glassy 89.1SiO2–3.6B2O3–7.3ZnO (mol%) / r2SCAN+rVV10 (remark: a learned potential made the glass) / density 2.401 g/cm³ / Young's modulus 62.8 GPa / mean coordination of the cations 3.89 / mean bond length 1.629 Å / formation energy -2.86 eV/atom
glassy Ge50Sb6Se44 / r2SCAN with HSE06's shift (remark: a learned potential made the glass; this method failed a lab check: Tauc gap, between like materials) / calculated Tauc gap 0.640 eV
glassy 76.5HfO2–12.3Nb2O5–11.1Al2O3 (mol%) / r2SCAN+rVV10 (remark: a learned potential made the glass) / density 7.659 g/cm³ / Young's modulus 137 GPa / mean coordination of the cations 6.13 / mean bond length 2.048 Å / formation energy -3.45 eV/atom
amorphous Sn56In24Si12W8 oxide / r²SCAN (remark: a learned potential made the glass) / static dielectric constant 13.2